W5Au (Cmmm) | r²SCAN | E_form: 0.30 eV per atom
AuV4SiC2 (P-6m2) | PBEsol | lowest optical phonon frequency at Γ (imaginary shown as negative): 82.51 cm-1 | phonon resistivity ρph perpendicular to c at T = 300 K: 27.85 micro-ohm cm | phonon-limited resistivity along the c axis at 300 K: 48.05 micro-ohm cm | electron-phonon coupling strength λ: 0.381 | electronic mean free path at T = 300 K: 4.402 nm
SnCdPbS3 (P3m1), under biaxial strain of -0.75% in the (0001) plane | PBEsol | average volume per atom: 22.8 Å³ per atom
PdBaGe3 (Fmm2) | LDA | electronic density of states near the Fermi level (within about 0.4 eV): 0.331 states/eV per atom
AlYN2 (P3m1), [1-100] axis strained uniaxially by +3% | PBEsol | average volume per atom: 14.2 Å³ per atom
Ca2BaP2 (P-3m1) | HLE17 | computed Eg: 2.14 eV
Ba2AlTaO6 (Fm-3m) | TASK | CBM effective mass: 0.93 m0
Bi8Te3S9 (Pm) | rVV10 (remark: doubtful: the cell and its end members may not have kept one structure) | mixing energy relative to Bi2S3 and Bi2Te3 in the Pnma structure: 19.48 meV atom⁻¹
Cs2SiCl4Br2 (I4/mmm) | HSE06 | average volume per atom: 33.2 Å³ per atom
Na2POF5 (Imm2) | PBEsol | lowest optical phonon frequency at Γ (imaginary shown as negative): -67.21 cm-1 | mean high-frequency relative permittivity: 1.806 | n∞ (orientational average): 1.344
Sn2AgCuN2O2 (Pm), with the lattice vectors of CuAgGe2N2O2 | MACE-MPA-0 (machine-learned potential) (remark: without LO-TO splitting) | highest phonon wavenumber at q = 0 (without LO–TO splitting): 746 cm-1
Mg2Ge2PSb3 (C2) | optB86b-vdW | hole effective mass mh* harmonically averaged over directions: 0.107 m0
SnSc4O8 (C2/m) | PBEsol | bulk elastic modulus: 114 GPa
Al2NbTi3N2 (P3m1) | r²SCAN | electronic density of states near the Fermi level (within about 0.2 eV): 0.443 states/eV per atom
Nb2W5 (R-3m), -0.5% biaxial strain in the (0001) plane | PET-MAD-S 1.6 (machine-learned potential) | energy difference ΔE with respect to the unstrained lattice: 0.905 meV atom⁻¹ | direction-averaged in-plane stress σip (positive for tension): -1.754 GPa
chalcopyrite MgGeSb2 | SevenNet-l3i5 (machine-learned potential) | average volume per atom: 32.9 Å³ per atom